Calculated properties

[r2SCAN] Sr2IrNiO6 in I4/m, (100) surface, 5.5 Å film: magnetic moment = 0.30 Bohr magnetons per atom
[HSE06] orthorhombic YLuS₃ (110) surface in No. 63, t_film = 7.1 Å: conduction band minimum below the vacuum level = 3.70 eV
[r2SCAN+rVV10] orthorhombic Mg₂MnGaN₄ in No. 31, neutral nitrogen vacancy (site 2 of 3), 32-atom host supercell: total spin moment ms of the cell = 9 Bohr magnetons, highest spin moment of any atom = 2.331 Bohr magnetons
[r2SCAN] monoclinic NbAs₂ in No. 12, vanadium substituting for niobium, site fraction 1/16: ΔE_sub = 0.73 eV